Formula & System & Theory & Remark & Core-level Zr 3d5/2 binding energy (from the vacuum level of the adsorbate-free surface, calibrated to one measured line) [eV] \\
\hline
ZrO2(-111) (monoclinic, clean surface) & surface Zr atom (bonded to 7 O, and to F of the adsorbate; 1.6 Å below the adsorbate-free surface's top heavy atom) beside reacted SiF4 (split into F3Si (on O and Zr) and F (on Zr)), coverage 0.75 per nm² & HSE06 ΔSCF on r²SCAN+rVV10 geometries & its lab check passed, but had no case like this; its calibration, in a metal, may not carry over; other products may be lower; less sure for a transition metal in a compound & 187.04 \\